First-principles data

La2O2(SO4) (C2/c), electrons | r2SCAN + SOC | Seebeck coefficient S at T = 300 K and doping concentration 1e+18 cm⁻³: -572 uV/K | Seebeck coefficient S at T = 300 K and doping concentration 1e+19 cm⁻³: -375 uV/K | Seebeck coefficient S at T = 300 K and doping concentration 1e+20 cm⁻³: -191 uV/K | Seebeck coefficient S at T = 300 K and doping concentration 1e+21 cm⁻³: -92 uV/K
trigonal Ba₃Ge₆O₁₂N₂ (P3̄), holes in the valence band | HSE06 + SOC | Seebeck coefficient S at T = 300 K and doping concentration 1e+18 cm⁻³: 701 uV/K | Seebeck coefficient S at T = 300 K and doping concentration 1e+19 cm⁻³: 503 uV/K | Seebeck coefficient S at T = 300 K and doping concentration 1e+20 cm⁻³: 310 uV/K | Seebeck coefficient S at T = 300 K and doping concentration 1e+21 cm⁻³: 134 uV/K
orthorhombic cadmium stannate, negative charge carriers (e⁻) | r2SCAN + SOC | Seebeck coefficient S at T = 300 K and doping concentration 1e+18 cm⁻³: -277 uV/K | Seebeck coefficient S at T = 300 K and doping concentration 1e+19 cm⁻³: -109 uV/K | Seebeck coefficient S at T = 300 K and doping concentration 1e+20 cm⁻³: -28 uV/K
tetragonal magnesium molybdate (I4₁/amd), negative charge carriers (e⁻) | r2SCAN + SOC | Seebeck coefficient S at T = 300 K and doping concentration 1e+18 cm⁻³: -564 uV/K | Seebeck coefficient S at T = 300 K and doping concentration 1e+19 cm⁻³: -367 uV/K | Seebeck coefficient S at T = 300 K and doping concentration 1e+20 cm⁻³: -183 uV/K | Seebeck coefficient S at T = 300 K and doping concentration 1e+21 cm⁻³: -86 uV/K
half-Heusler ZrRhSb, holes in the valence band | HSE06 + SOC | Seebeck coefficient S at T = 300 K and doping concentration 1e+18 cm⁻³: 501 uV/K | Seebeck coefficient S at T = 300 K and doping concentration 1e+19 cm⁻³: 307 uV/K | Seebeck coefficient S at T = 300 K and doping concentration 1e+20 cm⁻³: 138 uV/K | Seebeck coefficient S at T = 300 K and doping concentration 1e+21 cm⁻³: 49 uV/K
Mg2Al2S5 (P-3m1), electrons | r2SCAN + SOC | Seebeck coefficient S at T = 300 K and doping concentration 1e+18 cm⁻³: -550 uV/K | Seebeck coefficient S at T = 300 K and doping concentration 1e+19 cm⁻³: -354 uV/K | Seebeck coefficient S at T = 300 K and doping concentration 1e+20 cm⁻³: -175 uV/K | Seebeck coefficient S at T = 300 K and doping concentration 1e+21 cm⁻³: -50 uV/K
K2CdP2O7 (C2/c), holes | HSE06 + SOC | Seebeck coefficient S at T = 300 K and doping concentration 1e+18 cm⁻³: 619 uV/K | Seebeck coefficient S at T = 300 K and doping concentration 1e+19 cm⁻³: 422 uV/K | Seebeck coefficient S at T = 300 K and doping concentration 1e+20 cm⁻³: 234 uV/K | Seebeck coefficient S at T = 300 K and doping concentration 1e+21 cm⁻³: 103 uV/K
monoclinic CsAg₃S₂ (C2/m), holes in the valence band | r2SCAN + SOC (remark: The undoped crystal's own electrons and holes change the coefficient by 10 μV/K or more up to 10¹⁸ per cm³ at 600 K and up to 10¹⁹ at 900 K, and the second set's often at heavier doping and lower temperature too. Those values, of which some even have their sign reversed, hang on the gap, and on giving electrons and holes the same relaxation time. r2SCAN usually makes a gap too narrow. HSE06 gives these bands a gap of 1.31 eV) | Seebeck coefficient S at T = 300 K and doping concentration 1e+18 cm⁻³: 599 uV/K | Seebeck coefficient S at T = 300 K and doping concentration 1e+19 cm⁻³: 401 uV/K | Seebeck coefficient S at T = 300 K and doping concentration 1e+20 cm⁻³: 206 uV/K | Seebeck coefficient S at T = 300 K and doping concentration 1e+21 cm⁻³: 54 uV/K
cesium silver bismuth chloride double perovskite (Fm3̄m), negative charge carriers (e⁻) | HSE06 + SOC | Seebeck coefficient S at T = 300 K and doping concentration 1e+18 cm⁻³: -533 uV/K | Seebeck coefficient S at T = 300 K and doping concentration 1e+19 cm⁻³: -342 uV/K | Seebeck coefficient S at T = 300 K and doping concentration 1e+20 cm⁻³: -180 uV/K | Seebeck coefficient S at T = 300 K and doping concentration 1e+21 cm⁻³: -51 uV/K
orthorhombic SrSi₂O₅ (Cmce), negative charge carriers (e⁻) | r2SCAN + SOC | Seebeck coefficient S at T = 300 K and doping concentration 1e+18 cm⁻³: -390 uV/K | Seebeck coefficient S at T = 300 K and doping concentration 1e+19 cm⁻³: -201 uV/K | Seebeck coefficient S at T = 300 K and doping concentration 1e+20 cm⁻³: -67 uV/K
monoclinic tantalum pentoxide (Cm), holes in the valence band | r2SCAN + SOC | Seebeck coefficient S at T = 300 K and doping concentration 1e+18 cm⁻³: 707 uV/K | Seebeck coefficient S at T = 300 K and doping concentration 1e+19 cm⁻³: 509 uV/K | Seebeck coefficient S at T = 300 K and doping concentration 1e+20 cm⁻³: 315 uV/K | Seebeck coefficient S at T = 300 K and doping concentration 1e+21 cm⁻³: 142 uV/K
triclinic NaI·2H₂O (P1̄), holes in the valence band | r2SCAN + SOC | Seebeck coefficient S at T = 300 K and doping concentration 1e+18 cm⁻³: 731 uV/K | Seebeck coefficient S at T = 300 K and doping concentration 1e+19 cm⁻³: 533 uV/K | Seebeck coefficient S at T = 300 K and doping concentration 1e+20 cm⁻³: 336 uV/K | Seebeck coefficient S at T = 300 K and doping concentration 1e+21 cm⁻³: 146 uV/K
monoclinic Ge₄SeS₃ (Pm), holes in the valence band | HSE06 + SOC | Seebeck coefficient S at T = 300 K and doping concentration 1e+18 cm⁻³: 498 uV/K | Seebeck coefficient S at T = 300 K and doping concentration 1e+19 cm⁻³: 306 uV/K | Seebeck coefficient S at T = 300 K and doping concentration 1e+20 cm⁻³: 145 uV/K | Seebeck coefficient S at T = 300 K and doping concentration 1e+21 cm⁻³: 60 uV/K
monoclinic C₄H₁₄O₆P₂Sn (P2₁/c), negative charge carriers (e⁻) | r2SCAN + SOC | Seebeck coefficient S at T = 300 K and doping concentration 1e+18 cm⁻³: -620 uV/K | Seebeck coefficient S at T = 300 K and doping concentration 1e+19 cm⁻³: -422 uV/K | Seebeck coefficient S at T = 300 K and doping concentration 1e+20 cm⁻³: -232 uV/K | Seebeck coefficient S at T = 300 K and doping concentration 1e+21 cm⁻³: -82 uV/K
monoclinic LaSnF₇ (P2₁/c), holes in the valence band | r2SCAN + SOC (remark: The holes are so heavy that they may hop rather than move in bands, which the calculation assumes) | Seebeck coefficient S at T = 300 K and doping concentration 1e+18 cm⁻³: 754 uV/K | Seebeck coefficient S at T = 300 K and doping concentration 1e+19 cm⁻³: 556 uV/K | Seebeck coefficient S at T = 300 K and doping concentration 1e+20 cm⁻³: 357 uV/K | Seebeck coefficient S at T = 300 K and doping concentration 1e+21 cm⁻³: 150 uV/K
hexagonal LaTeF (P6₃/mmc), negative charge carriers (e⁻) | r2SCAN + SOC | Seebeck coefficient S at T = 300 K and doping concentration 1e+18 cm⁻³: -357 uV/K | Seebeck coefficient S at T = 300 K and doping concentration 1e+19 cm⁻³: -173 uV/K | Seebeck coefficient S at T = 300 K and doping concentration 1e+20 cm⁻³: -54 uV/K
cubic Ba₂MgMoO₆ (Fm3̄m), negative charge carriers (e⁻) | r2SCAN + SOC | Seebeck coefficient S at T = 300 K and doping concentration 1e+18 cm⁻³: -626 uV/K | Seebeck coefficient S at T = 300 K and doping concentration 1e+19 cm⁻³: -428 uV/K | Seebeck coefficient S at T = 300 K and doping concentration 1e+20 cm⁻³: -236 uV/K | Seebeck coefficient S at T = 300 K and doping concentration 1e+21 cm⁻³: -84 uV/K
orthorhombic Sr₃Sn₂O₇ (Cmcm), negative charge carriers (e⁻) | r2SCAN + SOC | Seebeck coefficient S at T = 300 K and doping concentration 1e+18 cm⁻³: -383 uV/K | Seebeck coefficient S at T = 300 K and doping concentration 1e+19 cm⁻³: -195 uV/K | Seebeck coefficient S at T = 300 K and doping concentration 1e+20 cm⁻³: -61 uV/K
rhombohedral Mg₄Te₃Se (R3m), negative charge carriers (e⁻) | HSE06 + SOC | Seebeck coefficient S at T = 300 K and doping concentration 1e+18 cm⁻³: -300 uV/K | Seebeck coefficient S at T = 300 K and doping concentration 1e+19 cm⁻³: -126 uV/K | Seebeck coefficient S at T = 300 K and doping concentration 1e+20 cm⁻³: -33 uV/K
CaBiSbO6 (P-31c), electrons | r2SCAN + SOC | Seebeck coefficient S at T = 300 K and doping concentration 1e+18 cm⁻³: -397 uV/K | Seebeck coefficient S at T = 300 K and doping concentration 1e+19 cm⁻³: -207 uV/K | Seebeck coefficient S at T = 300 K and doping concentration 1e+20 cm⁻³: -67 uV/K
monoclinic AgSc(SeO₄)₂ (C2/m), holes in the valence band | HSE06 + SOC (remark: The holes are so heavy that they may hop rather than move in bands, which the calculation assumes) | Seebeck coefficient S at T = 300 K and doping concentration 1e+18 cm⁻³: 726 uV/K | Seebeck coefficient S at T = 300 K and doping concentration 1e+19 cm⁻³: 528 uV/K | Seebeck coefficient S at T = 300 K and doping concentration 1e+20 cm⁻³: 332 uV/K | Seebeck coefficient S at T = 300 K and doping concentration 1e+21 cm⁻³: 146 uV/K
BaBi2Ta2O9 (I4/mmm), electrons | HSE06 + SOC | Seebeck coefficient S at T = 300 K and doping concentration 1e+18 cm⁻³: -534 uV/K | Seebeck coefficient S at T = 300 K and doping concentration 1e+19 cm⁻³: -338 uV/K | Seebeck coefficient S at T = 300 K and doping concentration 1e+20 cm⁻³: -162 uV/K | Seebeck coefficient S at T = 300 K and doping concentration 1e+21 cm⁻³: -28 uV/K
monoclinic AgPSe₃F₆ (C2/m), holes in the valence band | HSE06 + SOC | Seebeck coefficient S at T = 300 K and doping concentration 1e+18 cm⁻³: 634 uV/K | Seebeck coefficient S at T = 300 K and doping concentration 1e+19 cm⁻³: 437 uV/K | Seebeck coefficient S at T = 300 K and doping concentration 1e+20 cm⁻³: 246 uV/K | Seebeck coefficient S at T = 300 K and doping concentration 1e+21 cm⁻³: 87 uV/K
monoclinic Nb₁₂WO₃₃, negative charge carriers (e⁻) | HSE06 + SOC | Seebeck coefficient S at T = 300 K and doping concentration 1e+18 cm⁻³: -500 uV/K | Seebeck coefficient S at T = 300 K and doping concentration 1e+19 cm⁻³: -304 uV/K | Seebeck coefficient S at T = 300 K and doping concentration 1e+20 cm⁻³: -126 uV/K | Seebeck coefficient S at T = 300 K and doping concentration 1e+21 cm⁻³: -17 uV/K